Zn4CdMg2O7 [R3m, No. 160], neutral Zn vacancy defect (site 1 of 4), 42-atom cell, chemical potentials of the pure elements / vdW-DF-cx (remark: doubtful: it includes the strain energy of another functional's geometry) / formation energy E_f: 5.81 eV
InSb2Se [R3m, No. 160] / r2SCAN+D3(BJ) / density of states within about 0.2 eV of the Fermi energy: 0.380 states/eV per atom / Fermi-surface average of v_F: 5.993 10⁵ m/s
Ni2PdPt(11-20) [R-3m, No. 166], 6.6 Å thick film / EAM (force field) / surface energy per unit area: 1.93 J m-2
TiHf3S8 [R-3m, No. 166] / rVV10 / E_f: -1.61 eV atom⁻¹